Simulation summary

compound, case, theory, remark, ¹⁷O QCC (C_Q) [MHz]
low-density amorphous InGaZnO4 (4.75 g/cm³), "O atom (bonded to 2 In and 1 Zn; 3.28 Å from the defect) at an O vacancy (charge +2; the missing O was bonded to 2 In and 1 Ga; nearest metals In at 2.1 Å, In at 2.3 Å, Ga at 2.7 Å, Ga at 3.3 Å and Ga at 3.9 Å)", LAK on r2SCAN geometries, such values missed their lab check; a learned potential made the glass, 4.77